Simulation summary

crystal  space group  system  functional  remark  substitution energy [eV]
Ti2Ta2Ru3Cu  R3m  Ni substituting for Cu, 1 in 4  PET-OMat-S (machine-learned potential)  -  -0.6
BaScCuSe3  Cmcm, no. 63  chlorine-for-selenium substitution (ClSe) (4-fold site), site fraction 1/18  r²SCAN+SOC  doubtful: it includes the strain energy of another functional's geometry  0.3
TiCr2Mn  F-43m, no. 216  tin-for-chromium substitution (SnCr) (next to 4 Cr and 4 Ti), site fraction 1/16  SevenNet-l3i5 (machine-learned potential)  -  0.3
In6P5As  Pm, no. 6  sulfur-for-phosphorus substitution (SP) (site 2 of 5), site fraction 1/10  HSE06  doubtful: it includes the strain energy of another functional's geometry  0.4
fergusonite lutetium niobate  C2/c, no. 15  strontium-for-lutetium substitution (SrLu), site fraction 1/4  r2SCAN  -  4.6
orthorhombic ZnSiN2  Pna21  Co substituting for Zn, 1 in 8  PBEsol  -  1.9
AuCuInSn3  P3m1, no. 156  arsenic-for-tin substitution (AsSn) (site 4 of 6), site fraction 1/18  PET-OMat-S (machine-learned potential)  -  0.0
YIrZn  Cmcm, no. 63  cobalt-for-iridium substitution (CoIr), site fraction 1/12  HSE06  doubtful: it includes the strain energy of another functional's geometry  2.3
pyrochlore gadolinium titanate  -  hafnium-for-titanium substitution (HfTi), site fraction 1/8  PBEsol  doubtful  -0.9
Ag2AsS3  Cm, no. 8  selenium-for-sulfur substitution (SeS) (next to 2 Ag and 2 As), site fraction 1/15  PET-OMat-S (machine-learned potential)  -  0.0
Mo4S4Se3Te  P1  As substituting for S (site 1 of 4), 1 in 8  r²SCAN+D3(BJ)  -  1.7
Sc2MnNi2  C2/m  Fe substituting for Ni, 1 in 12  HSE06  doubtful: it includes the strain energy of another functional's geometry  1.9
ordered HgS0.4Te0.6  I-4m2, no. 119  iodine-for-sulfur substitution (IS), site fraction 1/10  r²SCAN+D3(BJ)+SOC  doubtful: it includes the strain energy of another functional's geometry  -0.2
YCo2SiP  I4mm, no. 107  nickel-for-cobalt substitution (NiCo), site fraction 1/10  HSE06  doubtful  -0.7
ordered Hf0.5Ti0.5Te2  P2/m, no. 10  indium-for-hafnium substitution (InHf), site fraction 1/4  r²SCAN+D3(BJ)  -  2.6
Cd2ZnSeTe2  P3m1, no. 156  antimony-for-tellurium substitution (SbTe) (site 3 of 4), site fraction 1/16  PBEsol  -  1.3
CaPd12  P6/mmm, no. 191  nickel-for-palladium substitution (NiPd) (10-fold site), site fraction 1/36  r²SCAN+rVV10  doubtful: it includes the strain energy of another functional's geometry  -0.1
Ga8Te4SeS3  Pm  Bi substituting for Te (site 4 of 4), 1 in 8  rVV10  doubtful  1.2
CuBSe2  C2/m  As substituting for Se (4-fold site), 1 in 16  r2SCAN  -  1.1
thallium oxychloride  -  iodine-for-chlorine substitution (ICl) in a sheet, site fraction 1/8  PBEsol  -  0.4
ordered Rb1.5K0.5NaBi  P3m1, no. 156  tin-for-bismuth substitution (SnBi) (site 1 of 2), site fraction 1/8  r2SCAN  -  1.6
Ca2Rh3P  R-3m  Pd substituting for Rh, 1 in 12  r2SCAN  -  -0.2
Y4CNSe2  P2/m, no. 10  boron-for-nitrogen substitution (BN), site fraction 1/4  MACE-MPA-0 (machine-learned potential)  -  3.1
CsB3H3  Fm-3m, no. 225  aluminum-for-boron substitution (AlB), site fraction 1/24  MACE-MPA-0 (machine-learned potential)  -  2.3